| Crystal | Symmetry | Theory | Remark | Formation energy referenced to the I-42m phases of Hf3ZrO8 and Ti3ZrO8 [meV/atom] |
|---|---|---|---|---|
| HfTi2ZrO8 | I-4 | PBEsol | doubtful: the cell and its end members may not have kept one structure | -52.58 |